compound; space group; theory; result
LaSiAl₃; #107; HSE06 hybrid DFT; "electronic DOS in a window of about ±0.2 eV centered on the Fermi energy 0.301 states/eV per atom; polycrystalline shear modulus in the Voigt-Reuss-Hill approximation 28.97 GPa; polycrystalline Young's modulus (Hill) 77.61 GPa; stiffness matrix element C11 106.3 GPa; stiffness matrix element C12 68.63 GPa; stiffness matrix element C13 59.83 GPa"
In₅Al₂Sb₇; #160; PET-OMat-S (machine-learned potential); cell volume per atom 34.6 Å³/atom